Simulation summary

1. BaSrCoWO₆ [R3m, No. 160]: r²SCAN+U density 7.21 g/cm³
2. SrRh2Ga2B [P4/mmm]: r²SCAN density 7.30 g/cm³
3. Zr₂IrPtCu₂Al₂ [P4̄m2, No. 115]: r²SCAN density 9.91 g/cm³
4. Zr₂Pd [I4/mcm, No. 140]: r²SCAN (remark: elastically unstable) density 7.93 g/cm³; vs lab value: Zr2Pd (amorphous): density = 7.84 g/cm³ (melt-spun metallic glass, nominal composition)